Simulation summary

triclinic V3RhIn12O28 in P1
functional: r2SCAN
density: 6.53 g/cm³
energy above competing phases: 85 meV/atom
cohesive energy: 4.76 eV/atom

hexagonal AlLaCa in P63/mmc
functional: r2SCAN
spin polarisation of the current, negative for the minority spin: 0.00 %
lowest plasma frequency of any direction: 0.67 eV
highest plasma frequency of any direction: 1.29 eV
resistivity times mean free path: 161.8 10⁻¹⁶ Ω m²
resistivity times mean free path, along the best axis: 88.2 10⁻¹⁶ Ω m²
resistivity times mean free path, along the worst axis: 277.5 10⁻¹⁶ Ω m²

pyrochlore Bi2Sn2O7 in Fd-3m, (110) surface
functional: band alignment in G0W0 (on r2SCAN's bands)
remark: the crystal distorts in a learned potential
ionisation energy by G0W0: 7.41 eV
electron affinity by G0W0 at the most stable face: 3.32 eV

triclinic Cd15Mg8SiS24 in P1, (010)-oriented surface
functional: r2SCAN
surface energy: 0.34 J/m2

trigonal ordered Mg0.8Cd0.2Te in P3m1
functional: r2SCAN
bulk modulus: 38 GPa

monoclinic Sc2Dy3S7 in C2/m
functional: r2SCAN
remark: 4f moments left out
net moment: 0.00 μB/atom

HfRuGa in P-62m
functional: r2SCAN
calculated band gap: 0.00 eV

Zr6In2N in Fm-3m
functional: r2SCAN
remark: the magnetic order is undecided
largest atomic moment: 0.06 μB
magnetisation: 0.06 T
size of the spin polarisation at Fermi level: 68 %
lead of parallel spins over the best other order: 3 meV per magnetic atom

cubic In15TaAs16 in I-43m
functional: HSE06
calculated band gap: 0.00 eV

monoclinic magnesium chromate in C2/m
functional: HSE06
calculated least direct gap: 3.78 eV

tetragonal Sc4SiS3 in I4/mmm, interstitial F (F(i))
functional: revTPSS
binding energy of one added F atom: 2.13 eV
volume that one added F atom takes up: 13.0 Å³
change of the cell's net moment with one F atom added: 0.00 μB

rhombohedral Y2AsO in R-3m
functional: r2SCAN
net moment: 0.00 μB/atom

orthorhombic ordered Cd0.75Zn0.25O in Pmn21, (100)-oriented surface
functional: r2SCAN
surface energy: 0.98 J/m2

trigonal AlCaGe2 in P-3m1, (10-12)-oriented surface
functional: r2SCAN
work function: 3.77 eV

clinopyroxene MgGeO3 in C2/c
functional: a search for surface states (r2SCAN)
remark: may differ on a face or cut of like energy
calculated semilocal surface band gap: 3.33 eV

Ca2SnO4 in Pbam
functional: evGW0 from r2SCAN
least direct gap by evGW0: 5.46 eV
experimental value: band gap 5.05 eV